Computed values

O-vacancy defect close to the Al$_{2}$O$_{3}$-on-In$_{0.5}$Ga$_{0.5}$As(001) interface (In$_{0.5}$Ga$_{0.5}$As termination: As), 1.8 Å into the amorphous Al2O3 from interface 1, the upper As-terminated (001) face of In0.5Ga0.5As against Al2O3, total charge +1, reaction: H in the O vacancy → the vacancy + H on a nearby anion by r2SCAN meta-GGA (remark: one path at one site in one model; an end point may not be fully relaxed; more than one step, with one saddle converged; not checked against measurements) => forward reaction barrier 1.24 eV
an O vacancy near the interface of SiO2 on Si(001) (model 2), 1.4 Å into the amorphous SiO2 from interface 1, total charge 0, reaction: Si-Si + H2O → Si-OH + H-Si by r2SCAN meta-GGA (remark: one path at one site in one model; the reactants have a lower arrangement; not checked against measurements) => forward reaction barrier 1.32 eV, reaction energy ΔE$_{r}$ (E$_{FS}$ − E$_{IS}$) -0.97 eV
oxygen vacancy near the a-Al$_{2}$O$_{3}$/a-InGaZnO$_{4}$ interface, 0.2 Å into the amorphous InGaZnO4 from interface 1, total charge +1, reaction: H in the O vacancy → the vacancy + H on a nearby anion by HSE06 hybrid DFT (remark: one path at one site in one model; not checked against measurements) => forward reaction barrier 1.69 eV
an As dangling bond (backed by two Ga) near the interface of Al2O3 on As-terminated GaAs(001), 0.7 Å into the GaAs from interface 1, the upper As-terminated (001) face of GaAs against Al2O3, total charge 0, reaction: As• + H2 → As-H + H by LC-ωPBE (remark: one path at one site in one model; a route with other bond changes is lower; the released atom ends up bonded, not free; not checked against measurements) => forward reaction barrier 0.63 eV
regular network O atom close to the interface of amorphous Al$_{2}$O$_{3}$ on amorphous InGaZn$_{4}$O$_{7}$, 1.3 Å into the amorphous Al2O3 from interface 2, total charge +1, reaction: O-H → H on another O, sought towards the channel's middle by HISS (remark: one path at one site in one model; the reactants have a lower arrangement; not checked against measurements) => forward reaction barrier 0.28 eV
oxygen vacancy near the a-SiO$_{2}$/a-InGaZnO$_{4}$ interface, 5.9 Å into the amorphous SiO2 from interface 2, total charge 0, reaction: Si-Si + H2 → Si-H + H-Si by r2SCAN meta-GGA (remark: one path at one site in one model; may include a change elsewhere in the stack; not checked against measurements) => forward reaction barrier 2.49 eV, reverse barrier 2.03 eV, reaction energy ΔE$_{r}$ (E$_{FS}$ − E$_{IS}$) 0.46 eV
threefold-coordinated Si atom with one dangling bond and three C neighbours, near the interface between SiO$_{2}$ and the polar (0001) and (000-1) faces of 4H-SiC (model no. 3), 0.6 Å into the 4H-SiC from interface 1, the Si face, (0001), of 4H-SiC against SiO2, total charge +1, reaction: Si-H + H in a bond of the channel → bare Si + H2 by r2SCAN meta-GGA (remark: one path at one site in one model; the same calculation in HSE06 missed its lab check) => forward reaction barrier 1.14 eV, reverse barrier 1.05 eV, reaction energy ΔE$_{r}$ (E$_{FS}$ − E$_{IS}$) 0.09 eV
SiO2 on Si0.5Ge0.5(001) strained to Si, Si dangling bond (backed by two Si and one Ge, a centre of the Pb family) near the interface, 0.9 Å into the Si0.5Ge0.5 from interface 1, total charge 0, reaction: Si• + H2 → Si-H + H by RPBE (remark: one path at one site in one model; the released atom ends up bonded, not free; the reactants have a lower arrangement; the same calculation in HSE06 missed its lab check) => forward reaction barrier 1.25 eV